formula	case	theory	remark	result
*Ir(CH2CHCH2)3 → *Ir(CH2CHCH2)2(CH2CHCH) + *H over Ir(111)	-	harmonic transition-state theory on RPBE//rev-vdW-DF2	the barrier may be too low, as DFT didn't follow the whole path; no saddle, as the path falls straight to the products; the reactant is unbound in this method, so this means little	log10 of the rate constant of the forward reaction in s⁻¹ at 200 °C 2.7; log10 of the rate constant of the forward reaction in s⁻¹ at 300 °C 4.3; log10 of the rate constant of the forward reaction in s⁻¹ at 400 °C 5.5
*HN(CH3)2 → *CH3NHCH2 + *H over Rh(111)	-	harmonic transition-state theory on optB88-vdW//rev-vdW-DF2	the same calculation in rev-vdW-DF2 missed its lab check on barriers	log10 of the rate constant of the forward reaction in s⁻¹ at 200 °C 5.3; log10 of the rate constant of the forward reaction in s⁻¹ at 300 °C 6.6; log10 of the rate constant of the forward reaction in s⁻¹ at 400 °C 7.5; base-10 logarithm of the per-site reverse rate constant in s⁻¹ at 300 °C and unit coverages 5.4; base-10 logarithm of the reactive sticking coefficient at 300 °C 0.0
reaction Mo(CH2CHCH2)Cp(CO)2* → Mo(CH2CHCH)Cp(CO)2* + H* on Mo(110) precovered with 1.7 (Cp) per nm²	slab area 1.75 × 10⁻¹⁴ cm² per cell	harmonic transition-state theory on optB88-vdW//rev-vdW-DF2	the same calculation in rev-vdW-DF2 missed its lab check on clean surfaces' barriers; an adsorbed state may be short-lived; no saddle, as the path falls straight to the products; may be too fast, as any rise to the separated fragments isn't counted	log10 of the rate constant of the forward reaction in s⁻¹ at 200 °C 12.2; log10 of the rate constant of the forward reaction in s⁻¹ at 300 °C 12.4; log10 of the rate constant of the forward reaction in s⁻¹ at 400 °C 12.6
elementary step CCHC* → CHC* + C* over Ru(0001) in the presence of 3.9 preadsorbed O* per nm²	slab area 1.02 × 10⁻¹⁴ cm² per cell	harmonic transition-state theory on optB88-vdW//rev-vdW-DF2	the same calculation in rev-vdW-DF2 missed its lab check on clean surfaces' barriers; the barrier may be too high, as the path starts above the reactants' lowest state	log10 of the rate constant of the forward reaction in s⁻¹ at 200 °C -0.1; log10 of the rate constant of the forward reaction in s⁻¹ at 300 °C 2.3; log10 of the rate constant of the forward reaction in s⁻¹ at 400 °C 4.0; base-10 logarithm of the per-site reverse rate constant in s⁻¹ at 300 °C and unit coverages 5.7
the reaction SiH2I2* → SiH2I* + I* on Si-terminated CoSi2(111) precovered with 16.1 Si per nm²	1.12 nm² cell	harmonic transition-state theory on RPBE//rev-vdW-DF2	the reactant is unbound in this method, so this means little	log10 of the rate constant of the forward reaction in s⁻¹ at 200 °C 6.9; log10 of the rate constant of the forward reaction in s⁻¹ at 300 °C 7.8; log10 of the rate constant of the forward reaction in s⁻¹ at 400 °C 8.4
H2O(ads) → OH(ads) + H(ads) on MoSi2(112) (tetragonal, Si termination, O precoverage 7.3 nm⁻²)	slab area 1.24 × 10⁻¹⁴ cm² per cell	harmonic transition-state theory on RPBE//rev-vdW-DF2	the surface itself rearranges; the layer rearranges into a lower form than its reference; the layer has a lower arrangement that the search missed; the barrier may be too high, as the path starts above the reactants' lowest state; counts from the reactant's rearranged layer; the top may be too high, as its layer is in a higher form than the reactant's; may include a further rebuilding of the surface	log10 of the rate constant of the forward reaction in s⁻¹ at 200 °C 5.7; log10 of the rate constant of the forward reaction in s⁻¹ at 300 °C 7.1; log10 of the rate constant of the forward reaction in s⁻¹ at 400 °C 8.1; base-10 logarithm of the per-site reverse rate constant in s⁻¹ at 300 °C and unit coverages -5.0
surface reaction Al(CH3)2BrCl_ads → Al(CH3)BrCl_ads + CH3_ads on Al3Ti(110), Al termination	-	harmonic transition-state theory on RPBE//rev-vdW-DF2	-	log10 of the rate constant of the forward reaction in s⁻¹ at 200 °C -0.3; log10 of the rate constant of the forward reaction in s⁻¹ at 300 °C 1.8; log10 of the rate constant of the forward reaction in s⁻¹ at 400 °C 3.2; base-10 logarithm of the per-site reverse rate constant in s⁻¹ at 300 °C and unit coverages -0.6
Langmuir–Hinshelwood reaction between NH3* and I* giving NH2* and HI* on Mo/N-terminated beta-Mo2N(001)	-	harmonic transition-state theory on r²SCAN+rVV10//rev-vdW-DF2	the same calculation in rev-vdW-DF2 missed its lab check on barriers; the program warned about an electronic state	log10(k_f/s⁻¹) at 200 °C, per site at unit coverages -12.7; log10(k_f/s⁻¹) at 300 °C, per site at unit coverages -8.3; log10(k_f/s⁻¹) at 400 °C, per site at unit coverages -5.2
reaction Cu(hfac)2* → Cu(CF3C(O)CC(CF3)O)(hfac)* + H* on Al-terminated θ-CuAl2(001) precovered with 21.9 Cu per nm²	1.83 nm² cell, hfac: hexafluoroacetylacetonate	harmonic transition-state theory on r²SCAN+rVV10//rev-vdW-DF2	the same calculation in rev-vdW-DF2 missed its lab check on clean surfaces' barriers; the surface itself rearranges; the layer rearranges into a lower form than its reference; it may split as it lands; counts from the reactant's rearranged layer; the layer is metastable; may be too fast, as any rise to the separated fragments isn't counted	log10 of the rate constant of the forward reaction in s⁻¹ at 200 °C -2.9; log10 of the rate constant of the forward reaction in s⁻¹ at 300 °C -0.2; log10 of the rate constant of the forward reaction in s⁻¹ at 400 °C 1.6
decomposition of adsorbed SiHN(C(CH3)(NCH3))(CH3) to adsorbed SiN(C(CH3)(NCH3))(CH3) and adsorbed H over Ni(111)	-	harmonic transition-state theory on RPBE//rev-vdW-DF2	-	log10 of the rate constant of the forward reaction in s⁻¹ at 200 °C 4.2; log10 of the rate constant of the forward reaction in s⁻¹ at 300 °C 5.6; log10 of the rate constant of the forward reaction in s⁻¹ at 400 °C 6.6; base-10 logarithm of the per-site reverse rate constant in s⁻¹ at 300 °C and unit coverages -1.0
elementary step NiCl2* + SiH3* → NiCl* + SiH3Cl* on Si-terminated NiSi2(111)	-	harmonic transition-state theory on optB88-vdW//rev-vdW-DF2	the same calculation in rev-vdW-DF2 missed its lab check on barriers; the saddle is only one stage's, and another may be higher; DFT didn't follow the whole path	log10(k_f/s⁻¹) at 200 °C, per site at unit coverages 3.1; log10(k_f/s⁻¹) at 300 °C, per site at unit coverages 4.6; log10(k_f/s⁻¹) at 400 °C, per site at unit coverages 5.6; base-10 logarithm of the per-site reverse rate constant in s⁻¹ at 300 °C and unit coverages 5.2
splitting of surface-bound SiHF into surface-bound SiH and one fluorine adatom on the silicon/titanium-terminated (131) face of C54 TiSi2 (a-axis shortest, c-axis longest)	-	harmonic transition-state theory on rev-vdW-DF2	this method missed its lab check on barriers; the saddle is mainly another motion than the bond's breaking	log10 of the rate constant of the forward reaction in s⁻¹ at 200 °C 10.7; log10 of the rate constant of the forward reaction in s⁻¹ at 300 °C 11.1; log10 of the rate constant of the forward reaction in s⁻¹ at 400 °C 11.3; base-10 logarithm of the per-site reverse rate constant in s⁻¹ at 300 °C and unit coverages 4.7